First-principles data

[DFT-r2SCAN] Zr4SiN2 in Cmcm: density ρ = 6.50 g/cc, energy relative to the most stable decomposition products = 67 meV atom⁻¹, cohesion energy = 6.71 eV atom⁻¹, total DOS at the Fermi energy = 0.42 per eV per atom
[r²SCAN+D4] Pt₄La₃ in R3̄, no. 148: density ρ = 12.30 g/cc, energy relative to the most stable decomposition products = -4 meV atom⁻¹, total DOS at the Fermi energy = 0.46 per eV per atom
[DFT-r2SCAN] In₄AuIr in P4/mmm, no. 123: density ρ = 10.49 g/cc, energy relative to the most stable decomposition products = -18 meV atom⁻¹, cohesion energy = 3.67 eV atom⁻¹, total DOS at the Fermi energy = 0.46 per eV per atom
[r²SCAN+rVV10] Co4Ni3 in R-3m: density ρ = 9.30 g/cc, energy relative to the most stable decomposition products = 38 meV atom⁻¹, cohesion energy = 4.94 eV atom⁻¹, total DOS at the Fermi energy = 0.85 per eV per atom
[r²SCAN+rVV10] CuCsS₃ in C2/c, no. 15: density ρ = 3.96 g/cc, energy relative to the most stable decomposition products = 52 meV atom⁻¹, cohesion energy = 3.43 eV atom⁻¹
[DFT-r2SCAN] In₂Pd₂Rh₄C in P4/mmm, no. 123: density ρ = 10.97 g/cc, energy relative to the most stable decomposition products = 41 meV atom⁻¹, cohesion energy = 4.99 eV atom⁻¹, total DOS at the Fermi energy = 0.79 per eV per atom
[DFT-r2SCAN] AgMg2GaSe4 in I-42m: density ρ = 4.40 g/cc, energy relative to the most stable decomposition products = 6 meV atom⁻¹, cohesion energy = 3.41 eV atom⁻¹
[r²SCAN+rVV10] Cd₃TeSe₂ in Cc, no. 9: density ρ = 5.68 g/cc, energy relative to the most stable decomposition products = 7 meV atom⁻¹, cohesion energy = 2.63 eV atom⁻¹
[r²SCAN+rVV10] La3YS6 in R-3: density ρ = 4.03 g/cc, energy relative to the most stable decomposition products = 64 meV atom⁻¹, cohesion energy = 6.00 eV atom⁻¹
[r²SCAN+U+rVV10] CuSr₂O₂Br in R3̄m, no. 166: density ρ = 4.42 g/cc, energy relative to the most stable decomposition products = 10 meV atom⁻¹
[r²SCAN+rVV10] Sn₃SrS₄ in P4/mmm, no. 123: density ρ = 4.74 g/cc, cohesion energy = 4.02 eV atom⁻¹, total DOS at the Fermi energy = 0.003 per eV per atom
[DFT-r2SCAN] Tl₃Hg₃Ba₂ in P6̄m2, no. 187: density ρ = 9.61 g/cc, energy relative to the most stable decomposition products = 38 meV atom⁻¹, cohesion energy = 1.88 eV atom⁻¹, total DOS at the Fermi energy = 0.73 per eV per atom
[DFT-r2SCAN] AlLa₅Si₂O₁₃ in Pm, no. 6: density ρ = 5.49 g/cc, energy relative to the most stable decomposition products = 5 meV atom⁻¹, cohesion energy = 6.91 eV atom⁻¹
[DFT-r2SCAN] Al₅Sc₃O₁₂ in R3̄, no. 148: density ρ = 3.97 g/cc, energy relative to the most stable decomposition products = 74 meV atom⁻¹, cohesion energy = 6.65 eV atom⁻¹
[r²SCAN+rVV10] chalcopyrite CuBS₂: density ρ = 4.12 g/cc, energy relative to the most stable decomposition products = -23 meV atom⁻¹, cohesion energy = 4.61 eV atom⁻¹
[DFT-r2SCAN] Y4TaN5 in I4: density ρ = 7.36 g/cc, energy relative to the most stable decomposition products = 63 meV atom⁻¹, cohesion energy = 6.61 eV atom⁻¹, total DOS at the Fermi energy = 0.22 per eV per atom
[DFT-PBEsol] ErHo₆S₈ in Fm3̄m, no. 225: density ρ = 7.44 g/cc, energy relative to the most stable decomposition products = -2 meV atom⁻¹, total DOS at the Fermi energy = 0.30 per eV per atom
[DFT-r2SCAN] AlGa₃N₄ in Pm, no. 6: density ρ = 5.45 g/cc, energy relative to the most stable decomposition products = 4 meV atom⁻¹, cohesion energy = 4.80 eV atom⁻¹
[DFT-r2SCAN] Ni₆La₁₂Sb in Im3̄, no. 204: density ρ = 6.61 g/cc, energy relative to the most stable decomposition products = 12 meV atom⁻¹, cohesion energy = 4.44 eV atom⁻¹, total DOS at the Fermi energy = 1.18 per eV per atom
[r²SCAN+rVV10] Cd₂Cs₂S₃ in C2/m, no. 12: density ρ = 4.51 g/cc, energy relative to the most stable decomposition products = 29 meV atom⁻¹, cohesion energy = 3.01 eV atom⁻¹
[r²SCAN+U] NiCaAs₂O₇ in P1̄, no. 2: density ρ = 4.52 g/cc, energy relative to the most stable decomposition products = 70 meV atom⁻¹
[DFT-r2SCAN] Ba2CoWO6 in Fm-3m: density ρ = 7.66 g/cc, energy relative to the most stable decomposition products = -23 meV atom⁻¹, cohesion energy = 5.99 eV atom⁻¹
[DFT-r2SCAN] MgCa₂BaSi₂O₈ in P3̄, no. 147: density ρ = 4.08 g/cc, energy relative to the most stable decomposition products = -8 meV atom⁻¹, cohesion energy = 6.12 eV atom⁻¹
[r²SCAN+rVV10] HgMg₂S₃ in Fdd2, no. 43: density ρ = 4.08 g/cc, energy relative to the most stable decomposition products = 56 meV atom⁻¹, cohesion energy = 3.42 eV atom⁻¹
[r²SCAN+U] MnMgB₂O₅ in P1̄, no. 2: density ρ = 3.35 g/cc, energy relative to the most stable decomposition products = 0 meV atom⁻¹
[r²SCAN+rVV10] WCaSrBaO₆ in Cm, no. 8: density ρ = 6.36 g/cc, energy relative to the most stable decomposition products = 14 meV atom⁻¹, cohesion energy = 6.30 eV atom⁻¹
[DFT-r2SCAN] RhFe₃ in Fm3̄m, no. 225: density ρ = 8.92 g/cc, energy relative to the most stable decomposition products = 23 meV atom⁻¹, cohesion energy = 5.00 eV atom⁻¹, total DOS at the Fermi energy = 0.28 per eV per atom
[DFT-r2SCAN] Au₃K₂ in Immm, no. 71: density ρ = 8.24 g/cc, energy relative to the most stable decomposition products = -32 meV atom⁻¹, cohesion energy = 2.76 eV atom⁻¹, total DOS at the Fermi energy = 0.20 per eV per atom
[DFT-r2SCAN] Sn₃AuCa₃ in C2/m, no. 12: density ρ = 5.79 g/cc, energy relative to the most stable decomposition products = 0 meV atom⁻¹, cohesion energy = 3.55 eV atom⁻¹, total DOS at the Fermi energy = 0.24 per eV per atom
[DFT-r2SCAN] Fe₄MnSiB₂ in I4/mcm, no. 140: density ρ = 6.90 g/cc, energy relative to the most stable decomposition products = 30 meV atom⁻¹, cohesion energy = 5.14 eV atom⁻¹, total DOS at the Fermi energy = 0.49 per eV per atom
[r²SCAN+U] LiMn₂O₉P₂ in Pnma, no. 62: density ρ = 3.37 g/cc, energy relative to the most stable decomposition products = 27 meV atom⁻¹
[r²SCAN+rVV10] Sb(N3)Cl4 in P21/c: density ρ = 2.82 g/cc, energy relative to the most stable decomposition products = 332 meV atom⁻¹, cohesion energy = 3.10 eV atom⁻¹